DFT results

formula  system  method  remark  TS energy relative to separated reactants [eV]  ΔE‡ (from the adsorbed state) [eV]
amorphous Si3N4 with 4.3 NH2 and 4.3 NH per 100 Å² of surface  reaction [C5H9O2]* + Hf(NMe2)4 → NMe2* + [C5H9O2]Hf(NMe2)3 (Hf(NMe2)4 = tetrakis(dimethylamido)hafnium) at a full inhibitor layer of pivalic acid (bound by tBuCOOH + NH2* → C5H9O2* + NH3; 3.4 per nm²), less one molecule per cell,, slab cell with a surface area of 1.16 nm²  HSE06-D3(BJ)//r2SCAN+rVV10  not checked against measurements; from a constrained structure, not a true saddle; its edge-sharing tetrahedra may be unusually reactive; one patch of a glass that a learned potential made; the slab has a lower form  3.03  3.86